First-principles data

crystal & symmetry & method & magnetization M [μ_B/atom] \\
\hline
CrBaSe2F & #11 & r2SCAN & 0.6 \\
Sr8Co3N8 (strontium cobalt nitride) & #12 & r2SCAN & 0.0 \\
intermetallic CrRu3Ga2 & #123 & r2SCAN & 0.2 \\
Tl5MnBr8 & C2 & r2SCAN+U+rVV10 & 0.0 \\